Calculated properties

r²SCAN run on Ru4CaGe6 (#121), 99Ru Mössbauer spectrum finished: Ru isomer shift relative to Ru metal = -0.35 mm/s, ruthenium nuclear quadrupole coupling e²Qq = 0.52 mm/s, Ru-site Vzz = 6.75 ×10²¹ V/m², ηQ(Ru) = 0.07
r²SCAN run on ZnRu2P (#63), 99Ru Mössbauer spectrum finished: Ru isomer shift relative to Ru metal = -0.59 mm/s, ruthenium nuclear quadrupole coupling e²Qq = -0.14 mm/s, Ru-site Vzz = -1.77 ×10²¹ V/m², ηQ(Ru) = 0.63
r²SCAN run on RuMn5Ti6 (#71), 99Ru Mössbauer spectrum finished: Ru isomer shift relative to Ru metal = 0.14 mm/s, ruthenium nuclear quadrupole coupling e²Qq = 0.07 mm/s, Ru-site Vzz = 0.94 ×10²¹ V/m², ηQ(Ru) = 0.98
r²SCAN run on Sc2RuGa2 (C2/m), 99Ru Mössbauer spectrum finished: Ru isomer shift relative to Ru metal = -0.18 mm/s, ruthenium nuclear quadrupole coupling e²Qq = -0.68 mm/s, Ru-site Vzz = -8.72 ×10²¹ V/m², ηQ(Ru) = 0.61
r²SCAN run on GaZn2RuSr (#123), 99Ru Mössbauer spectrum finished: Ru isomer shift relative to Ru metal = -0.20 mm/s
r²SCAN run on AlZn2Ru (#71), 99Ru Mössbauer spectrum finished: Ru isomer shift relative to Ru metal = -0.52 mm/s, ruthenium nuclear quadrupole coupling e²Qq = -0.54 mm/s, Ru-site Vzz = -7.03 ×10²¹ V/m², ηQ(Ru) = 0.01
r²SCAN run on RuRhBaO6 (#149), 99Ru Mössbauer spectrum finished: Ru isomer shift relative to Ru metal = 0.20 mm/s, ruthenium nuclear quadrupole coupling e²Qq = 0.07 mm/s, Ru-site Vzz = 0.86 ×10²¹ V/m², ηQ(Ru) = 0.00
r²SCAN run on Nb6RuAl (Pm-3), 99Ru Mössbauer spectrum finished: Ru isomer shift relative to Ru metal = 0.17 mm/s, ruthenium nuclear quadrupole coupling e²Qq = 0.00 mm/s
r²SCAN run on Zn2Ru4ZrGe (#123), 99Ru Mössbauer spectrum finished: Ru isomer shift relative to Ru metal = -0.47 mm/s, ruthenium nuclear quadrupole coupling e²Qq = -0.14 mm/s, Ru-site Vzz = -1.83 ×10²¹ V/m², ηQ(Ru) = 0.28
r²SCAN run on Rh2RuYB (#123), 99Ru Mössbauer spectrum finished: Ru isomer shift relative to Ru metal = -0.34 mm/s, ruthenium nuclear quadrupole coupling e²Qq = -0.70 mm/s, Ru-site Vzz = -9.08 ×10²¹ V/m², ηQ(Ru) = 0.00
r²SCAN run on ScRu2Sb (Fm-3m), 99Ru Mössbauer spectrum finished: Ru isomer shift relative to Ru metal = -0.68 mm/s, ruthenium nuclear quadrupole coupling e²Qq = 0.00 mm/s
r²SCAN run on RuErCa2O6 (#14), 99Ru Mössbauer spectrum finished: Ru isomer shift relative to Ru metal = 0.07 mm/s, ruthenium nuclear quadrupole coupling e²Qq = -0.10 mm/s, Ru-site Vzz = -1.24 ×10²¹ V/m², ηQ(Ru) = 0.80
r2SCAN+rVV10 run on Ta4RuCo2Se12 (#12), 99Ru Mössbauer spectrum finished: Ru isomer shift relative to Ru metal = -0.51 mm/s, ruthenium nuclear quadrupole coupling e²Qq = 0.91 mm/s, Ru-site Vzz = 11.7 ×10²¹ V/m², ηQ(Ru) = 0.10
r²SCAN run on K2RuONCl5 (Pnma), 99Ru Mössbauer spectrum finished: Ru isomer shift relative to Ru metal = -0.35 mm/s, ruthenium nuclear quadrupole coupling e²Qq = 0.31 mm/s, Ru-site Vzz = 4.05 ×10²¹ V/m², ηQ(Ru) = 0.19
r²SCAN run on RuPSe (#14), 99Ru Mössbauer spectrum finished: Ru isomer shift relative to Ru metal = -0.34 mm/s, ruthenium nuclear quadrupole coupling e²Qq = -0.68 mm/s, Ru-site Vzz = -8.82 ×10²¹ V/m², ηQ(Ru) = 0.23
r²SCAN run on Rh6RuNi (#123), 99Ru Mössbauer spectrum finished: Ru isomer shift relative to Ru metal = -0.06 mm/s, ruthenium nuclear quadrupole coupling e²Qq = -0.04 mm/s, Ru-site Vzz = -0.57 ×10²¹ V/m², ηQ(Ru) = 0.51
r²SCAN run on Ru2MnSc (#123), 99Ru Mössbauer spectrum finished: Ru isomer shift relative to Ru metal = -0.13 mm/s, ruthenium nuclear quadrupole coupling e²Qq = -0.17 mm/s, Ru-site Vzz = -2.20 ×10²¹ V/m², ηQ(Ru) = 0.84
r²SCAN run on Zn2RuLa (#15), 99Ru Mössbauer spectrum finished: Ru isomer shift relative to Ru metal = -0.36 mm/s, ruthenium nuclear quadrupole coupling e²Qq = 1.44 mm/s, Ru-site Vzz = 18.5 ×10²¹ V/m², ηQ(Ru) = 0.36
r²SCAN run on La4RuCu (C2/c), 99Ru Mössbauer spectrum finished: Ru isomer shift relative to Ru metal = 0.10 mm/s, ruthenium nuclear quadrupole coupling e²Qq = 0.97 mm/s, Ru-site Vzz = 12.5 ×10²¹ V/m², ηQ(Ru) = 0.22
r²SCAN run on AlWRu2 (#225), 99Ru Mössbauer spectrum finished: Ru isomer shift relative to Ru metal = -0.26 mm/s, ruthenium nuclear quadrupole coupling e²Qq = 0.00 mm/s
r²SCAN run on RuNi4Zr (#216), 99Ru Mössbauer spectrum finished: Ru isomer shift relative to Ru metal = -0.19 mm/s, ruthenium nuclear quadrupole coupling e²Qq = 0.00 mm/s
r²SCAN run on Ru2GdSi2 (#139), 99Ru Mössbauer spectrum finished: Ru isomer shift relative to Ru metal = -0.29 mm/s, ruthenium nuclear quadrupole coupling e²Qq = 0.48 mm/s, Ru-site Vzz = 6.22 ×10²¹ V/m², ηQ(Ru) = 0.00
r²SCAN run on Ir4Rh2RuFe (#123), 99Ru Mössbauer spectrum finished: Ru isomer shift relative to Ru metal = -0.15 mm/s, ruthenium nuclear quadrupole coupling e²Qq = -0.06 mm/s, Ru-site Vzz = -0.75 ×10²¹ V/m², ηQ(Ru) = 0.41
r²SCAN run on RuY2Ca (#123), 99Ru Mössbauer spectrum finished: Ru isomer shift relative to Ru metal = -0.01 mm/s, ruthenium nuclear quadrupole coupling e²Qq = 0.33 mm/s, Ru-site Vzz = 4.32 ×10²¹ V/m², ηQ(Ru) = 0.00
r²SCAN run on ZrRuSi (Pnma), 99Ru Mössbauer spectrum finished: Ru isomer shift relative to Ru metal = -0.19 mm/s, ruthenium nuclear quadrupole coupling e²Qq = 0.41 mm/s, Ru-site Vzz = 5.25 ×10²¹ V/m², ηQ(Ru) = 0.70
r²SCAN run on BeRu2Ta (#225), 99Ru Mössbauer spectrum finished: Ru isomer shift relative to Ru metal = -0.18 mm/s, ruthenium nuclear quadrupole coupling e²Qq = 0.00 mm/s
r²SCAN run on Ru2NbHf (#225), 99Ru Mössbauer spectrum finished: Ru isomer shift relative to Ru metal = -0.04 mm/s, ruthenium nuclear quadrupole coupling e²Qq = 0.00 mm/s
r²SCAN run on Tc3Ru (P63/mmc), 99Ru Mössbauer spectrum finished: Ru isomer shift relative to Ru metal = 0.09 mm/s, ruthenium nuclear quadrupole coupling e²Qq = -0.05 mm/s, Ru-site Vzz = -0.59 ×10²¹ V/m², ηQ(Ru) = 0.00
r2SCAN+rVV10 run on RuTl3Cl7 (#8), 99Ru Mössbauer spectrum finished: Ru isomer shift relative to Ru metal = -0.44 mm/s, ruthenium nuclear quadrupole coupling e²Qq = 1.39 mm/s, Ru-site Vzz = 18.0 ×10²¹ V/m², ηQ(Ru) = 0.36
r²SCAN run on Sn2Ga3RuSc3 (#189), 99Ru Mössbauer spectrum finished: Ru isomer shift relative to Ru metal = -0.24 mm/s, ruthenium nuclear quadrupole coupling e²Qq = 0.12 mm/s, Ru-site Vzz = 1.60 ×10²¹ V/m², ηQ(Ru) = 0.00
r²SCAN run on Zn2Ru2SrB (#123), 99Ru Mössbauer spectrum finished: Ru isomer shift relative to Ru metal = -0.33 mm/s, ruthenium nuclear quadrupole coupling e²Qq = 1.07 mm/s, Ru-site Vzz = 13.8 ×10²¹ V/m², ηQ(Ru) = 0.56
r²SCAN run on Sn2PdRuTa2 (#122), 99Ru Mössbauer spectrum finished: Ru isomer shift relative to Ru metal = -0.02 mm/s, ruthenium nuclear quadrupole coupling e²Qq = 0.09 mm/s, Ru-site Vzz = 1.15 ×10²¹ V/m², ηQ(Ru) = 0.00